DFT results

r2SCAN gives Zn5CdSnO8 (space group Immm) (remark: doubtful: the cell and its end members may not have kept one structure) an energy of mixing ΔE_mix (reference states: Cd6SnO8 and Zn6SnO8, both in space group Fm-3m) of 28.12 meV/atom.